Within r2SCAN meta-GGA, NaAuIn2 in Cmcm is found to have a principal component of the electric field gradient at the gold site of 15.6 ×10²¹ V/m² and an electric field gradient asymmetry η at the gold nucleus of 0.01. Within r2SCAN + spin-orbit coupling, CrScSi in Pnma, No. 62 is found to have a Cr orbital magnetic moment (spin quantization axis along b) of -0.014 Bohr magnetons and a m_orb(Cr) for M ∥ c of -0.011 Bohr magnetons. Within r2SCAN with HSE06 band edges, interstitial Ti in Ti3O3N2 in Cmcm (remark: further charges may be stable) is found to have a classical energy barrier for hole capture by multiphonon emission at charge +3 of 0.63 eV. the junction between In0.1875Al0.4375Ga0.375As0.375Sb0.625 and GaSb, coherently strained to (110)-oriented GaSb was studied in HSE06 + spin-orbit coupling, where its band offset CBM(GaSb) − CBM(In0.1875Al0.4375Ga0.375As0.375Sb0.625) equals 0.020 eV. Within HSE06 + spin-orbit coupling, the junction between InSb0.375As0.625 and InSb0.625P0.375, coherently strained to (001)-oriented InSb0.375As0.625 (remark: a layer has next to no gap) is found to have a band offset CBM(InP0.375Sb0.625) − CBM(InAs0.625Sb0.375) of 0.354 eV, a calculated band gap of InSb0.375As0.625 of 0.012 eV and a calculated band gap of InSb0.625P0.375 of 0.299 eV. Li2Tl2PuSe4 in C2/m was studied in r2SCAN+rVV10, where its average Li Bader charge equals 0.87 e, its average Tl Bader charge equals 0.57 e, its average Pu Bader charge equals 1.80 e and its average Se Bader charge equals -1.17 e. Within r2SCAN + spin-orbit coupling, electrons in Nb2Ca4O9 in P21/c, No. 14 is found to have a (S²σ/τ)_max at T = 300 K of 12 ×10¹⁰ W/(m K² s), a (S²σ/τ)_max at T = 600 K of 20 ×10¹⁰ W/(m K² s) and a (S²σ/τ)_max at T = 900 K of 22 ×10¹⁰ W/(m K² s). Within r2SCAN+rVV10 and r2SCAN, Tm2BaS4 in Pnma, No. 62 is found to have a h⁺ polaron eff. mass of 1.5 m₀. Within r2SCAN meta-GGA, AuCuCaP in P4/nmm, No. 129 is found to have a principal component of the electric field gradient at the gold site of 38.7 ×10²¹ V/m², an electric field gradient asymmetry η at the gold nucleus of 0.00, a magnitude of e²qQ/h at the Au site of 511 MHz and a highest NQR transition frequency for Au of 256 MHz. Within HSE06 + spin-orbit coupling, Sb8Te9 in R-3m, No. 166 is found to have an intrinsic Seebeck coefficient at 300 K of 51 μV K⁻¹ and an intrinsic Seebeck coefficient at 600 K of 5 μV K⁻¹. Rh4InLiO8 in F-43m, No. 216 was studied in r2SCAN meta-GGA, where its h⁺ polaron eff. mass equals 4.0 m₀. Within r2SCAN+U, MnSeO4·H2O in C2/c, No. 15 (at 300 K) is found to have a lattice thermal conductivity of 2.4 W/(m K), an isotope-pure lattice thermal conductivity (LTC) of 2.4 W/(m K), a lattice thermal conductivity at a grain size of 100 nm of 2.1 W/(m K), a lattice thermal diffusivity αL of 1.1 mm²/s and a specific-heat-weighted anharmonic phonon linewidth in percent of frequency of 3.3. Within r2SCAN with HSE06 band edges, a La-for-Ca substitution in TiCa2O4 in Pnma, No. 62 (site 4c at 0.22 0.25 0.49, in the growth that favours it most) (remark: further charges may be stable) is found to have a ΔEf(q = 0) with the Fermi energy at the VBM of 0.71 eV. Within r2SCAN with HSE06 band edges, a Gd-for-Zr substitution in polar orthorhombic ZrO2 (in the growth that favours it most) is found to have an E_form (EF at midgap) of -0.05 eV. Ca4SiN4 in P21/c was studied in r2SCAN + spin-orbit coupling (remark: The holes are so heavy that they may hop rather than move in bands, which the calculation assumes), where its intrinsic thermopower along the most conductive direction at 900 K equals -944 μV K⁻¹, its intrinsic thermopower along the second most conductive direction at 900 K equals -974 μV K⁻¹ and its undoped Seebeck coefficient along the third-best conducting direction at 900 K equals -926 μV K⁻¹. Within r2SCAN meta-GGA, Sn2PtCa in Cmcm, No. 63 is found to have a principal component of the electric field gradient at the platinum site of -6.20 ×10²¹ V/m² and an electric field gradient asymmetry η at the platinum nucleus of 0.43. Li2O2 in C2/m, No. 12 was studied in r2SCAN meta-GGA, where its polaron mass for electrons equals 3.6 m₀. Within HSE06 + spin-orbit coupling, Mg5SrSb4 in P-3m1, No. 164 is found to have an undoped electrical conductivity over relaxation time along the c axis at 600 K of 0.0075 ×10¹⁸ per Ω m s and an undoped electrical conductivity over relaxation time along the c axis at 900 K of 0.11 ×10¹⁸ per Ω m s. A Nb-for-Hf substitution in 1T-HfSe2 in P-3m1, No. 164 was studied in HSE06 hybrid DFT, where its free-to-bound emission linewidth at 300 K (electron capture in charge state +1) equals 0.31 eV. B11 AuTi in P4/nmm, No. 129 was studied in r2SCAN meta-GGA, where its magnitude of e²qQ/h at the Au site equals 263 MHz and its highest NQR transition frequency for Au equals 131 MHz. Fe2H3P3O9 in P63/m, No. 176 (at 300 K) was studied in r2SCAN+U, where its a-axis lattice thermal conductivity of a single 100 nm grain equals 1.2 W/(m K), its κL along b in a single 100 nm grain equals 1.2 W/(m K) and its c-axis lattice thermal conductivity of a single 100 nm grain equals 5.8 W/(m K). Measurements on CdCu2GeS4 (Pmn21) find a band gap of 2.05 eV (orthorhombic). Within G0W0 from PBE, wurtzite-stannite CdCu2GeS4 (on the r2SCAN structure) is found to have a calculated Eg^dir of 1.54 eV. Cr4ZrSc in I-4m2, No. 119 was studied in r2SCAN + spin-orbit coupling, where its m_orb(Cr) for M ∥ c equals -0.019 Bohr magnetons and its orbital moment per Cr atom (M ∥ a) equals -0.018 Bohr magnetons. Within r2SCAN+rVV10 with HSE06 band edges, the 2D heterostructure PdS2/SnSe2 (remark: this method failed a lab check: barrier for holes) is found to have a band offset VBM(SnSe2) − VBM(PdS2) of -0.257 eV.